First-principles data

orthorhombic MgAg₂Ga₃ [No. 26] / r2SCAN / hyperbolic window width: 0.00 eV / mean interband ε″ (800–2500 nm): 73
tetragonal Sc₃MgPt₂ [No. 123] / r2SCAN / hyperbolic window width: 0.00 eV / mean interband ε″ (800–2500 nm): 26
monoclinic Ba₂Mg₂Ga [No. 15] / r2SCAN / hyperbolic window width: 0.00 eV / mean interband ε″ (800–2500 nm): 32
La2RuIn [Amm2] / r2SCAN / hyperbolic window width: 0.00 eV / mean interband ε″ (800–2500 nm): 36
tetragonal SrAg₂GaAl [No. 129] / r2SCAN / hyperbolic window width: 0.00 eV / mean interband ε″ (800–2500 nm): 39
orthorhombic Ca₂Pt₂Cu [No. 71] / r2SCAN / hyperbolic window width: 0.00 eV / mean interband ε″ (800–2500 nm): 22
SrPd4CuSn2 [R-3m] / r2SCAN / hyperbolic window width: 0.00 eV / mean interband ε″ (800–2500 nm): 21
monoclinic Mg₅Zn₄ [No. 12] / r2SCAN / hyperbolic window width: 0.00 eV / mean interband ε″ (800–2500 nm): 55
CaC2-type GdC₂ / r2SCAN / hyperbolic window width: 0.00 eV / mean interband ε″ (800–2500 nm): 13
Y3NiPt2Zn3 [P-62m] / r2SCAN / hyperbolic window width: 0.00 eV / mean interband ε″ (800–2500 nm): 43
MgAg2Zn2 [C2/m] / r2SCAN / hyperbolic window width: 0.00 eV / mean interband ε″ (800–2500 nm): 32
orthorhombic Ca₂LaAg₃ [No. 65] / r2SCAN / hyperbolic window width: 0.00 eV / mean interband ε″ (800–2500 nm): 25
orthorhombic YMg₅Ni [No. 63] / r2SCAN / hyperbolic window width: 0.00 eV / mean interband ε″ (800–2500 nm): 58
tetragonal HfPdAg [No. 107] / r2SCAN / hyperbolic window width: 0.00 eV / mean interband ε″ (800–2500 nm): 12
rhombohedral La₈Ir₄Au [No. 166] / r2SCAN / hyperbolic window width: 0.00 eV / mean interband ε″ (800–2500 nm): 31
monoclinic ScHf₃C₄ [No. 13] / r2SCAN / hyperbolic window width: 0.00 eV / mean interband ε″ (800–2500 nm): 24
SrRhPdGa2 [I-4m2] / r2SCAN / hyperbolic window width: 0.00 eV / mean interband ε″ (800–2500 nm): 27
tetragonal Sc₃Ir₄Zn [No. 123] / r2SCAN / hyperbolic window width: 0.00 eV / mean interband ε″ (800–2500 nm): 35
tetragonal MgPt₂Cu [No. 123] / r2SCAN / hyperbolic window width: 0.00 eV / mean interband ε″ (800–2500 nm): 27
tetragonal YZr₂Pd₉ [No. 123] / r2SCAN / hyperbolic window width: 0.00 eV / mean interband ε″ (800–2500 nm): 5.0
rhombohedral AuIn₂Te [No. 166] / r2SCAN+rVV10 / hyperbolic window width: 0.00 eV / mean interband ε″ (800–2500 nm): 44
tetragonal AuAs₃Te₄ [No. 139] / r2SCAN+rVV10 / hyperbolic window width: 0.00 eV / mean interband ε″ (800–2500 nm): 58
BaCuSn2S4 [Cmcm] / r2SCAN / hyperbolic window width: 0.00 eV / mean interband ε″ (800–2500 nm): 5.9
orthorhombic Y₅Ag₂Ga₂ [No. 64] / r2SCAN / hyperbolic window width: 0.00 eV / mean interband ε″ (800–2500 nm): 37
Ba2NiPt3Sn4 [P-4m2] / r2SCAN / hyperbolic window width: 0.00 eV / mean interband ε″ (800–2500 nm): 37
3R-Ta₂CS₂ / r2SCAN+rVV10 / hyperbolic window width: 1.15 eV / mean interband ε″ (800–2500 nm): 15
YSc4Rh5 [P4/mmm] / r2SCAN / hyperbolic window width: 0.00 eV / mean interband ε″ (800–2500 nm): 39
BaCuTe2Se4 [I-42m] / r2SCAN+rVV10 / hyperbolic window width: 0.21 eV / mean interband ε″ (800–2500 nm): 19
hexagonal Laves phase PuOs₂ / r2SCAN / hyperbolic window width: 0.00 eV / mean interband ε″ (800–2500 nm): 62
hexagonal Ta₄InSnC₂ [No. 187] / r2SCAN / hyperbolic window width: 0.00 eV / mean interband ε″ (800–2500 nm): 37
orthorhombic Ba₃Pd₄Si₄ [No. 71] / r2SCAN / hyperbolic window width: 0.00 eV / mean interband ε″ (800–2500 nm): 30
tetragonal SrTiAsF [No. 129] / r2SCAN / hyperbolic window width: 0.17 eV / mean interband ε″ (800–2500 nm): 3.2